| Compound | Theory | Shortest distance across [Å] | Interface dipole [eV] |
|---|---|---|---|
| cubic YZn(100) on an orthorhombic BaCO3(001) substrate, fit 2 | r2SCAN+rVV10 | 2.09 | 2.74 |